First-principles data

* CsPr$_{3}$Ru$_{4}$Ir$_{4}$Si$_{8}$ in P4/mmm: r²SCAN K$_{0}$ 90 GPa
* V$_{4}$O$_{9}$ in C2/m: r2SCAN+U+rVV10 calculated electronic band gap 0.00 eV
* Cd$_{3}$(SO$_{4}$)F$_{4}$ in P$\bar{3}$: HSE06+D3 formation enthalpy -1.86 eV atom⁻¹
* 2H-MoS$_{2}$ in P6$_{3}$/mmc, (0001) facet: r2SCAN+rVV10 E$_{surf}$ 0.18 J m⁻²